Calculated properties

formula; system; functional; remark; result
gas-phase EI fragmentation SeO(OH) + e⁻ → [Se(OH)]⁺ + O + 2e⁻; -; PBE0-D3(BJ)//ωB97X-D3(BJ); not checked against measurements; thermochemical threshold at 0 K 13.20 eV
bare Cu(111); reaction phenol → C6H5O* + H* (by C-H scission), 0.88 nm² cell, gas at 10 Pa; transition-state theory on rev-vdW-DF2//r2SCAN+rVV10; "this method missed its lab check on sticking probabilities; with estimated vibrations"; lg(k/s⁻¹) for the reaction starting from the adsorbed state, 250 °C -0.4
amorphous Si4O5N2; reaction Si-N + HF → Si-F + H-N of one molecule with one Si-N bond, at one 1.62 Å bond picked for a low transition state, with the attacked Si bonded to 3 N and 1 O, and the leaving N to 2 Si at an angle of 142° to the bond; PBE0-D3(BJ) on r2SCAN+rVV10 geometries; "a learned potential made the glass; the attacked bond doesn't fully break"; calculated zone-center band gap of the reacted supercell 6.44 eV
bare (110) face of molybdenum; "reaction MoO2Cl2 → MoO2Cl* + Cl* at a full inhibitor layer of 1-hexyne (bound by BuCCH → C6H9* + ½ H2; 5.9 per nm²), 1.54 nm² cell, gas at 10 Pa"; transition-state theory on r2SCAN+rVV10; "not checked against measurements; from a constrained structure, not a true saddle; the inhibitors move aside, over an unknown barrier; the top may be a constrained point on the way into the layer; with estimated vibrations"; "activation energy for reaction out of the adsorbed state from the Arrhenius equation at 400 °C 2.25 eV; log10 of the pre-exponential factor for the reaction from the adsorbed state in s⁻¹ at 400 °C 11.8; lg(k/s⁻¹) for the reaction starting from the adsorbed state, 400 °C -5.0; log10 of the back-reaction rate constant in s⁻¹ at 400 °C -1.8; log10 of the one-way (forward) rate per site in s⁻¹ at 400 °C, with no reverse reaction -14.9"
Al(CH3)Br2 adsorbed on Al-terminated γ-TiAl(110); -; RPBE//rev-vdW-DF2; "the same calculation in rev-vdW-DF2 missed its lab check; some starts fell apart, so it may be short-lived"; "adsorption energy (negative values indicate binding) -0.99 eV; ΔE_form (ref. Al(s), HBr(g), CH4(g), H2(g)) -2.41 eV"
O impurity at the bcc W Σ7 (321)[-111] symmetric tilt GB; one solute atom per 0.94 nm²; r2SCAN; only its sign was checked against measurements; "Rice-Wang ΔW_sep per solute, most favorable free-surface site on either side of the fracture (< 0 embrittling) -2.46 eV; ΔW_sep per unit area with the solute on its preferred fracture surface, at the most stable site -0.42 J m⁻²"
compacted amorphous SiO2; one H2O molecule, at one cell's bottleneck, in a ring of 10 Si and 10 O atoms, centred 1.53 Å from the nearest atom of the undisturbed glass, closest contact H to O 1.48 Å; r2SCAN+rVV10; "not checked against measurements; the glass is a bond-switching model; a lower path may be missing"; "activation energy of permeability (peak of the lowest-barrier path across the glass, gas-phase reference) 0.77 eV; energy barrier for diffusion along the easiest path through the glass (highest point minus lowest-energy site) 1.46 eV; ZPE correction to the activation energy of permeation 0.14 eV"
reaction Ru(dmpd)* → Ru(CH3C(CH2)CHC(CH2)CH2)* + H* on Ru(10-15); dmpd: 2,4-dimethylpentadienyl; harmonic transition-state theory on optB88-vdW//rev-vdW-DF2; the same calculation in rev-vdW-DF2 missed its lab check on barriers; "200 °C forward rate constant, log10(k/s⁻¹) 6.6; 300 °C forward rate constant, log10(k/s⁻¹) 7.6; 400 °C forward rate constant, log10(k/s⁻¹) 8.4; base-10 logarithm of the per-site reverse rate constant in s⁻¹ at 300 °C and unit coverages 5.5"
gas-phase reaction GeI → Ge + I; -; a collision-limit estimate on PBE0-D3(BJ); "not checked against measurements; spin-orbit coupling is treated only roughly"; "maximum possible log10 k∞ at 200 °C, k∞ in s⁻¹ -16.5; maximum possible log10 k∞ at 300 °C, k∞ in s⁻¹ -11.2; maximum possible log10 k∞ at 400 °C, k∞ in s⁻¹ -7.4"
amorphous In-Ga-Zn oxide (In:Ga:Zn = 4:2:3); "O atom (bonded to 4 In; 3.83 Å from the defect) at an O vacancy holding two H (charge 0; as two H on metals; the missing O was bonded to 3 In and 1 Zn; nearest metals Zn at 2.1 Å, In at 2.2 Å, In at 2.3 Å, In at 2.5 Å and Zn at 3.1 Å)"; HSE06 on r2SCAN geometries; "such values missed their lab check; a learned potential made the glass"; NQCC C_Q for ¹⁷O -3.43 MHz
hydroxylated monoclinic HfO2(-111), with 2.3 terminal OH and 2.3 bridging OH per nm²; "surface Hf atom (bonded to 6 O, and to Br of the adsorbate; 1.8 Å below the adsorbate-free surface's top heavy atom; one of 3 alike) beside reacted HfBr4 (split into Br3Hf (on Hf and O) and Br (on Hf)), coverage 0.76 per nm²"; r2SCAN ΔSCF on r2SCAN+rVV10 geometries; "its lab check passed, but had no case like this; its calibration, in a metal, may not carry over; other products may be lower; less sure for a transition metal in a compound"; Hf 4f7/2 BE (vs. E_vac of the adsorbate-free surface, one-point calibration to experiment) 21.46 eV
the reaction Ni(CH3C(O)CHC(CH2)O)(acac)* → Ni(acac)* + CH3C(O)CHC(CH2)O* on Ni(111); acac: acetylacetonate; harmonic transition-state theory on r2SCAN+rVV10//rev-vdW-DF2; the same calculation in rev-vdW-DF2 missed its lab check on barriers; base-10 logarithm of the per-site reverse rate constant in s⁻¹ at 300 °C and unit coverages 9.3
(2×1)-reconstructed Si0.5Ge0.5(100) surface with each dimer atom terminated by one hydrogen atom; etch step (*Ge)(*GeH)(*Si)SiF + HF(g) + H2O(g) → (*Ge)(*GeH)SiF2 + *SiH + H2O(g) (HF breaking the Si-Si back bond, with H2O as the proton's relay), at the Si that starts bonded to F at 1.61, Si at 2.36, Ge at 2.40 and Ge at 2.46 Å, whose 2.36 Å bond breaks, 1.22 nm² cell; rev-vdW-DF2//r2SCAN+rVV10; "r2SCAN+rVV10 missed its lab check on barriers; one random arrangement of the alloy"; "activation energy E_a with respect to the adsorbed reactant state 1.17 eV; E(TS) − E(separated reactants) 0.29 eV; backward activation energy E_a,b (adsorbed products as reference) 1.44 eV"
O interstitial in amorphous InGaZnO4 (cooling rate 270 K/ps); at a site where it rests at charge 0 as a peroxide ion, with O bonded to Zn at 2.00 Å, In at 2.07 Å, Ga at 2.30 Å, and O bonded to Ga at 1.95 Å, In at 2.31 Å, In at 2.56 Å, Fermi level at the conduction band minimum, against ½O2; r2SCAN; "a learned potential made the glass; not checked against measurements, and a related check on crystals missed; one site in one model; includes a lasting rearrangement of the glass"; energy required to form the defect in charge state -2 -0.88 eV
ZrCl4 adsorbed on a bare TiN(100) slab; coverage 0.86 per nm², intact; vdW-DF2; the same calculation in r2SCAN+rVV10 missed its lab check; E_ads (negative for stable adsorption) -2.81 eV
theta-Al2O3; v(Al) defect, charge -2, spin 1/2, on the Al site with 4 O at a mean 1.77 Å, about Cs symmetry, nucleus: Al with 6 O at 1.84 to 1.96 Å, part of the defect, 3.55 Å from the atom with the most spin; DD-PBE0 on HSE06 geometries; the isotropic part lacks core polarization; "²⁷Al isotropic hyperfine coupling constant -0.30 MHz; b(²⁷Al) = (A_∥ − A_iso)/2 0.45 MHz"
gaseous Ge(OMe); name: methoxogermanium; ωB97X-D3(BJ); -; "Hirshfeld atomic charge of Ge 0.20 e; Hirshfeld charge on the methoxy ligand -0.20 e; Hirshfeld ρ_s(Ge) 0.91; Hirshfeld spin density on the methoxy group 0.09"
gas-phase reaction Ag(mmp) → Ag + mmp; mmp: 1-methoxy-2-methyl-2-propoxo; a collision-limit estimate on ωB97M-V//PBE0-D3(BJ); not checked against measurements; "maximum possible log10 k∞ at 200 °C, k∞ in s⁻¹ -7.2; maximum possible log10 k∞ at 300 °C, k∞ in s⁻¹ -3.0; maximum possible log10 k∞ at 400 °C, k∞ in s⁻¹ -0.1"
aqueous cleavage of the Si-O bond of Si(OH)-O at a corner of the cage Si4O6, whose other corners bear H (a cluster model of SiO2) by HF with H3O⁺; 3 further explicit waters, etchant at 1 mol/L, its parts already together, associative path; PBE0-D3(BJ)/SMD//B3LYP-D4; "this method missed its lab check; the change with temperature is unreliable"; log10 of the pseudo-first-order Eyring rate constant per bond in s⁻¹ at 80 °C and 1 mol/L preassociated etchant 3.8
hexagonal GaN; P(N)–F(i) pair, charge 0, spin 1/2, about Cs symmetry, nucleus: Ga with 4 N at 1.96 to 2.01 Å and 1 F at 2.08 Å, 3.75 Å from the atom with the most spin, mean of 2 alike; DD-PBE0 on HSE06 geometries; "this charge is never the stable one; the isotropic part lacks core polarization"; "⁶⁹Ga isotropic hyperfine coupling -11.1 MHz; dipolar hyperfine coupling T(⁶⁹Ga) (A∥ = A_iso + 2T) 0.48 MHz"
amorphous HfF4; reaction Hf(C2H5)* + F* + Zn(C2H5)2(g) → Hf(C2H5)2* + ZnF(C2H5)(g) at a top Hf atom (originally bonded to 6 F), 1.39 nm² cell; rev-vdW-DF2//r2SCAN+rVV10; "not checked against measurements; one site of one small amorphous model"; reaction energy ΔE for taking up the ligand 1.09 eV
zincite (ZnO); Si(Zn)–v(Zn) pair, charge +2, spin 1, about Cs symmetry, nucleus: Zn with 4 O at 1.94 to 2.00 Å, 2.0 Å from the atom with the most spin, mean of 2 alike, the higher in isotropic coupling's size of 2 such; HSE06; the isotropic part lacks core polarization; "⁶⁷Zn isotropic hyperfine interaction A_iso -10.2 MHz; ⁶⁷Zn anisotropic hyperfine constant b (A∥ = a + 2b) -1.02 MHz"
a 3-layer stack of WS2 in AbA CaC AcA stacking; sites lettered from the bottom, anions in capitals; r2SCAN+rVV10; -; lattice const. (fixed to the 1L value) 3.173 Å
the reaction Al(N(CH3)2)Cl* → AlCl* + N(CH3)2* on Al-terminated RuAl(100); -; r2SCAN+rVV10//rev-vdW-DF2; the same calculation in rev-vdW-DF2 missed its lab check; E_TS − E_IS, with the adsorbed reactant as initial state 1.39 eV